First-principles data

[HSE06] BaSrCa2Sn2 (space group Pmn21): computed smallest direct gap = 0.664 eV
[CHGNet 0.3.0 (machine-learned potential)] LaLuV2O8 (space group I-4m2) (remark: without LO-TO splitting): top optical phonon = 838 cm-1
[LAK] CdCoS2 (space group P-4m2) (remark: not the ground state): net moment = 0.74 μB/atom
[HSE06] Cu4Al3GaGe4 (space group I4mm): computed band gap = 0.00 eV
[PBEsol] LiGaSeS (space group I212121): static permittivity = 8.3
[MACE-MPA-0 (machine-learned potential)] Ta2Pb (space group Cmcm): lowest optical phonon at the zone centre (negative if imaginary) = 43.23 cm⁻¹
[GFN1-xTB (tight binding)] Ga2Al3As4Bi (space group R3m): volume = 25.5 Å³/atom
[SevenNet-0 (machine-learned potential)] BaIrRhO6 (space group P312), under uniaxial strain of +1% in the [0001] direction, other dimensions fixed (remark: without LO-TO splitting): top optical phonon = 588 cm-1
[PBEsol] Pb2Sn2S3Se (space group Pm): volume = 25.3 Å³/atom
[HSEsol+SOC] SrMgAu2In2 (space group P-3m1): density of states within about 0.2 eV of the Fermi level = 0.336 states/eV per atom
[PBEsol] Ba4Au2AsP (space group P2/m) (remark: doubtful): mean electron mass = 0.24 m_e
[r2SCAN] Ta4Au (space group Fmmm), (010) in-plane biaxial strain of -2%: longest distance from Ta to its first shell of neighbours = 3.363 Å, strain normal to the (010) plane = 2.119 %